We ran derived from VASP (r2SCAN) and from the RPA on formation and cohesion (on r2SCAN's orbitals) on Rh(NO2)3 [R-3] and found that its absolute difference between the RPA and DFT formation energies is 0.14 eV/atom.
We ran derived from VASP (r2SCAN) and from the RPA on formation and cohesion (on r2SCAN's orbitals) on TiIrSi [Pnma] and found that its absolute difference between the RPA and DFT formation energies is 0.09 eV/atom.
When MoN2Ti [P63/mmc] is calculated with derived from VASP (r2SCAN) and from the RPA on formation and cohesion (on r2SCAN's orbitals), the absolute difference between the RPA and DFT formation energies is 0.14 eV/atom.
We ran derived from VASP (r2SCAN) and from the RPA on formation and cohesion (on r2SCAN's orbitals) on Mo2N4Ti [Pnnm] and found that its absolute difference between the RPA and DFT formation energies is 0.20 eV/atom.
We ran derived from VASP (BEEF-vdW) and from the RPA on formation and cohesion (on r2SCAN's orbitals) on TiW [Fd-3m] and found that its absolute difference between the RPA and DFT formation energies is 0.04 eV/atom.
We ran derived from our DFT code (r2SCAN) and from the RPA on formation and cohesion (on r2SCAN's orbitals) on Cu2GaS4Sc [I-4] and found that its absolute difference between the RPA and DFT formation energies is 0.00 eV/atom.
When AsPtSr [P63/mmc] is calculated with derived from our DFT code (r2SCAN) and from the RPA on formation and cohesion (on r2SCAN's orbitals), the absolute difference between the RPA and DFT formation energies is 0.08 eV/atom.